Computed values

SnF4(001) surface, ligand transfer F* + Ga(CH3)3 → CH3* + GaF(CH3)2, which hands CH3 to a top Sn atom (originally bonded to 6 F), A = 1.65 nm² per surface cell by r2SCAN+rVV10 → d_C-Sn (new bond, product) 2.10 angstrom